DFT results

1. H_i in a-In-Ga-O (In:Ga = 1:5), number of atoms: 180, sample index: 7: HSE06 (relaxed in HSE06) + transition-state theory with r2SCAN prefactors (remark: a learned potential made the glass; the activation energy is too high, to judge by measurements) log10 D_eff [cm²/s] (T = 100 °C, E_F = CBM, trapping at q = -1) -18.7, log10 D_eff [cm²/s] (T = 200 °C, E_F = CBM, trapping at q = -1) -15.0, log10 D_eff [cm²/s] (T = 300 °C, E_F = CBM, trapping at q = -1) -12.5, log10 D_eff [cm²/s] (T = 400 °C, E_F = CBM, trapping at q = -1) -10.8
2. interstitial H in amorphous InGaZnO4 (cooling rate of 3 × 10¹² K/s), sample-averaged value: HSE06 (relaxed in HSE06) + transition-state theory with r2SCAN prefactors (remark: a learned potential made the glass; the activation energy is too high, to judge by measurements) log10 D_eff [cm²/s] (T = 100 °C, E_F = CBM, trapping at q = -1) -17.9, log10 D_eff [cm²/s] (T = 200 °C, E_F = CBM, trapping at q = -1) -14.4, log10 D_eff [cm²/s] (T = 300 °C, E_F = CBM, trapping at q = -1) -12.1, log10 D_eff [cm²/s] (T = 400 °C, E_F = CBM, trapping at q = -1) -10.5
3. H_i in a-In-Ga-O (In:Ga = 1:1), number of atoms: 180, sample index: 4: DD-PBE0 + transition-state theory with r2SCAN prefactors (remark: a learned potential made the glass; the activation energy is too high, to judge by measurements) log10 of the defect diffusivity in cm²/s, charge +1, 100 °C -19.0, log10 of the defect diffusivity in cm²/s, charge +1, 200 °C -15.2, log10 of the defect diffusivity in cm²/s, charge +1, 300 °C -12.7, log10 of the defect diffusivity in cm²/s, charge +1, 400 °C -11.0
4. hydrogen interstitial (H_i) in a-In-Ga-Zn-O with In:Ga:Zn = 1:4:1, number of atoms: 174, sample index: 1: DD-PBE0 + transition-state theory with r2SCAN prefactors (remark: a learned potential made the glass; the activation energy is too high, to judge by measurements) log10 of the defect diffusivity in cm²/s, charge +1, 100 °C -17.8, log10 of the defect diffusivity in cm²/s, charge +1, 200 °C -14.2, log10 of the defect diffusivity in cm²/s, charge +1, 300 °C -12.0, log10 of the defect diffusivity in cm²/s, charge +1, 400 °C -10.5
5. H_i in a-In-Zn-O (In:Zn = 1:5), number of atoms: 150, sample index: 2: HSE06 + transition-state theory with r2SCAN prefactors (remark: a learned potential made the glass; the activation energy is too high, to judge by measurements) log10 of the defect diffusivity in cm²/s, charge +1, 100 °C -18.1, log10 of the defect diffusivity in cm²/s, charge +1, 200 °C -14.6, log10 of the defect diffusivity in cm²/s, charge +1, 300 °C -12.3, log10 of the defect diffusivity in cm²/s, charge +1, 400 °C -10.7
6. interstitial H in amorphous In-Ga-Zn oxide (In:Ga:Zn = 1:1:4), mean over samples: HISS + transition-state theory with r2SCAN prefactors (remark: a learned potential made the glass; the activation energy is too high, to judge by measurements) log10 D_eff [cm²/s] (T = 100 °C, E_F = CBM, trapping at q = -1) -20.7, log10 D_eff [cm²/s] (T = 200 °C, E_F = CBM, trapping at q = -1) -16.5, log10 D_eff [cm²/s] (T = 300 °C, E_F = CBM, trapping at q = -1) -13.7, log10 D_eff [cm²/s] (T = 400 °C, E_F = CBM, trapping at q = -1) -11.8
7. an O vacancy in amorphous In-Ga-Zn oxide (In:Ga:Zn = 4:2:3), 168-atom sample no. 2: HSE06 (relaxed in HSE06) + transition-state theory with r2SCAN prefactors (remark: a learned potential made the glass; not checked against measurements) log10 of the defect diffusivity in cm²/s, charge +2, 100 °C -16.9, log10 of the defect diffusivity in cm²/s, charge +2, 200 °C -13.6, log10 of the defect diffusivity in cm²/s, charge +2, 300 °C -11.4, log10 of the defect diffusivity in cm²/s, charge +2, 400 °C -9.8
8. oxygen vacancy in 2:1:2 amorphous In-Ga-Zn oxide (In:Ga:Zn cation ratio), sample-averaged value: HSE06 (relaxed in HSE06) + transition-state theory with r2SCAN prefactors (remark: a learned potential made the glass; not checked against measurements) log10 D_eff [cm²/s] (T = 100 °C, E_F = CBM, trapping at q = 0) -20.5, log10 D_eff [cm²/s] (T = 200 °C, E_F = CBM, trapping at q = 0) -16.5, log10 D_eff [cm²/s] (T = 300 °C, E_F = CBM, trapping at q = 0) -14.0, log10 D_eff [cm²/s] (T = 400 °C, E_F = CBM, trapping at q = 0) -12.2
9. an O vacancy in amorphous In-Ga-Zn oxide (In:Ga:Zn = 1:3:6), 154-atom sample no. 5: DD-PBE0 + transition-state theory with r2SCAN prefactors (remark: a learned potential made the glass; not checked against measurements) log10 D_eff [cm²/s] (T = 100 °C, E_F = CBM, trapping at q = 0) -36.4, log10 D_eff [cm²/s] (T = 200 °C, E_F = CBM, trapping at q = 0) -29.0, log10 D_eff [cm²/s] (T = 300 °C, E_F = CBM, trapping at q = 0) -24.1, log10 D_eff [cm²/s] (T = 400 °C, E_F = CBM, trapping at q = 0) -20.6
10. H_i in a-Ga-Zn-O (Ga:Zn = 1:2), number of atoms: 156, sample index: 5: HSE06 + transition-state theory with r2SCAN prefactors (remark: a learned potential made the glass; the activation energy is too high, to judge by measurements) log10 of the defect diffusivity in cm²/s, charge +1, 100 °C -20.3, log10 of the defect diffusivity in cm²/s, charge +1, 200 °C -16.4, log10 of the defect diffusivity in cm²/s, charge +1, 300 °C -13.8, log10 of the defect diffusivity in cm²/s, charge +1, 400 °C -12.0
11. O-site vacancy in 5:1 Ga:Zn amorphous oxide (cation atomic ratio), number of atoms: 174, sample index: 3: HISS + transition-state theory with r2SCAN prefactors (remark: a learned potential made the glass; not checked against measurements; the highest saddle's energy is only estimated; corrected for the glass's own relaxation) log10 of the defect diffusivity in cm²/s, charge +2, 100 °C -22.8, log10 of the defect diffusivity in cm²/s, charge +2, 200 °C -18.1, log10 of the defect diffusivity in cm²/s, charge +2, 300 °C -15.1, log10 of the defect diffusivity in cm²/s, charge +2, 400 °C -12.9
12. an O vacancy in amorphous In-Ga-Zn oxide (In:Ga:Zn = 3:1:1), 168-atom sample no. 6: HSE06 (relaxed in HSE06) + transition-state theory with r2SCAN prefactors (remark: a learned potential made the glass; not checked against measurements) log10 of the defect diffusivity in cm²/s, charge +2, 100 °C -23.5, log10 of the defect diffusivity in cm²/s, charge +2, 200 °C -18.3, log10 of the defect diffusivity in cm²/s, charge +2, 300 °C -14.9, log10 of the defect diffusivity in cm²/s, charge +2, 400 °C -12.6
13. an O vacancy in amorphous Ga2O3, 180-atom sample no. 7: DD-PBE0 + transition-state theory with r2SCAN prefactors (remark: a learned potential made the glass; not checked against measurements; corrected for the glass's own relaxation) log10 D_eff [cm²/s] (T = 100 °C, E_F = CBM, trapping at q = 0) -43.0, log10 D_eff [cm²/s] (T = 200 °C, E_F = CBM, trapping at q = 0) -33.9, log10 D_eff [cm²/s] (T = 300 °C, E_F = CBM, trapping at q = 0) -28.0, log10 D_eff [cm²/s] (T = 400 °C, E_F = CBM, trapping at q = 0) -23.9
14. oxygen vacancy in 1:2:1 amorphous In-Ga-Zn oxide (In:Ga:Zn cation ratio), number of atoms: 171, sample index: 7: HSE06 (relaxed in HSE06) + transition-state theory with r2SCAN prefactors (remark: a learned potential made the glass; not checked against measurements) log10 D_eff [cm²/s] (T = 100 °C, E_F = CBM, trapping at q = 0) -25.8, log10 D_eff [cm²/s] (T = 200 °C, E_F = CBM, trapping at q = 0) -20.7, log10 D_eff [cm²/s] (T = 300 °C, E_F = CBM, trapping at q = 0) -17.4, log10 D_eff [cm²/s] (T = 400 °C, E_F = CBM, trapping at q = 0) -15.1
15. H_i in a-In-Zn-O (In:Zn = 2:1), sample-averaged value: HISS + transition-state theory with r2SCAN prefactors (remark: a learned potential made the glass; the activation energy is too high, to judge by measurements) log10 D_eff [cm²/s] (T = 100 °C, E_F = CBM, trapping at q = -1) -19.9, log10 D_eff [cm²/s] (T = 200 °C, E_F = CBM, trapping at q = -1) -16.0, log10 D_eff [cm²/s] (T = 300 °C, E_F = CBM, trapping at q = -1) -13.4, log10 D_eff [cm²/s] (T = 400 °C, E_F = CBM, trapping at q = -1) -11.6
16. O-site vacancy in 1:1 Ga:Zn amorphous oxide (cation atomic ratio), number of atoms: 162, sample index: 1: HSE06 + transition-state theory with r2SCAN prefactors (remark: a learned potential made the glass; not checked against measurements) log10 of the defect diffusivity in cm²/s, charge +2, 100 °C -26.6, log10 of the defect diffusivity in cm²/s, charge +2, 200 °C -21.1, log10 of the defect diffusivity in cm²/s, charge +2, 300 °C -17.5, log10 of the defect diffusivity in cm²/s, charge +2, 400 °C -14.9
17. O-site vacancy in 1:1 In:Zn amorphous oxide (cation atomic ratio), number of atoms: 162, sample index: 7: r2SCAN + transition-state theory (remark: a learned potential made the glass; not checked against measurements; corrected for the glass's own relaxation) log10 of the defect diffusivity in cm²/s, charge +2, 100 °C -18.8, log10 of the defect diffusivity in cm²/s, charge +2, 200 °C -15.1, log10 of the defect diffusivity in cm²/s, charge +2, 300 °C -12.7, log10 of the defect diffusivity in cm²/s, charge +2, 400 °C -11.1
18. hydrogen interstitial (H_i) in a-In-Ga-Zn-O with In:Ga:Zn = 5:1:3, number of atoms: 168, sample index: 3: DD-PBE0 + transition-state theory with r2SCAN prefactors (remark: a learned potential made the glass; the activation energy is too high, to judge by measurements) log10 of the defect diffusivity in cm²/s, charge +1, 100 °C -18.6, log10 of the defect diffusivity in cm²/s, charge +1, 200 °C -15.1, log10 of the defect diffusivity in cm²/s, charge +1, 300 °C -12.8, log10 of the defect diffusivity in cm²/s, charge +1, 400 °C -11.2
19. H_i in a-Ga-Zn-O (Ga:Zn = 2:1), number of atoms: 168, sample index: 6: HISS + transition-state theory with r2SCAN prefactors (remark: a learned potential made the glass; the activation energy is too high, to judge by measurements) log10 D_eff [cm²/s] (T = 100 °C, E_F = CBM, trapping at q = -1) -22.6, log10 D_eff [cm²/s] (T = 200 °C, E_F = CBM, trapping at q = -1) -18.1, log10 D_eff [cm²/s] (T = 300 °C, E_F = CBM, trapping at q = -1) -15.2, log10 D_eff [cm²/s] (T = 400 °C, E_F = CBM, trapping at q = -1) -13.1
20. H_i in a-In-Ga-O (In:Ga = 2:1), number of atoms: 180, sample index: 5: r2SCAN + transition-state theory (remark: a learned potential made the glass; the activation energy is too high, to judge by measurements) log10 of the defect diffusivity in cm²/s, charge +1, 100 °C -18.8, log10 of the defect diffusivity in cm²/s, charge +1, 200 °C -15.1, log10 of the defect diffusivity in cm²/s, charge +1, 300 °C -12.7, log10 of the defect diffusivity in cm²/s, charge +1, 400 °C -11.0
21. an O vacancy in amorphous In-Ga oxide (In:Ga = 1:2), mean over samples: HISS + transition-state theory with r2SCAN prefactors (remark: a learned potential made the glass; not checked against measurements) log10 of the defect diffusivity in cm²/s, charge +2, 100 °C -24.4, log10 of the defect diffusivity in cm²/s, charge +2, 200 °C -19.4, log10 of the defect diffusivity in cm²/s, charge +2, 300 °C -16.1, log10 of the defect diffusivity in cm²/s, charge +2, 400 °C -13.8
22. an O vacancy in amorphous In-Ga-Zn oxide (In:Ga:Zn = 2:3:1), 174-atom sample no. 6: HISS + transition-state theory with r2SCAN prefactors (remark: a learned potential made the glass; not checked against measurements; the highest saddle's energy is only estimated; a lower path may be missing) log10 D_eff [cm²/s] (T = 100 °C, E_F = CBM, trapping at q = 0) -29.6, log10 D_eff [cm²/s] (T = 200 °C, E_F = CBM, trapping at q = 0) -23.4, log10 D_eff [cm²/s] (T = 300 °C, E_F = CBM, trapping at q = 0) -19.3, log10 D_eff [cm²/s] (T = 400 °C, E_F = CBM, trapping at q = 0) -16.5
23. oxygen vacancy in 4:1:1 amorphous In-Ga-Zn oxide (In:Ga:Zn cation ratio), number of atoms: 174, sample index: 1: HISS + transition-state theory with r2SCAN prefactors (remark: a learned potential made the glass; not checked against measurements; the highest saddle's energy is only estimated) log10 of the defect diffusivity in cm²/s, charge +2, 100 °C -24.2, log10 of the defect diffusivity in cm²/s, charge +2, 200 °C -19.3, log10 of the defect diffusivity in cm²/s, charge +2, 300 °C -16.2, log10 of the defect diffusivity in cm²/s, charge +2, 400 °C -14.0
24. an O vacancy in amorphous In-Ga-Zn oxide (In:Ga:Zn = 2:1:1), 171-atom sample no. 5: DD-PBE0 + transition-state theory with r2SCAN prefactors (remark: a learned potential made the glass; not checked against measurements) log10 of the defect diffusivity in cm²/s, charge +2, 100 °C -21.7, log10 of the defect diffusivity in cm²/s, charge +2, 200 °C -17.4, log10 of the defect diffusivity in cm²/s, charge +2, 300 °C -14.6, log10 of the defect diffusivity in cm²/s, charge +2, 400 °C -12.7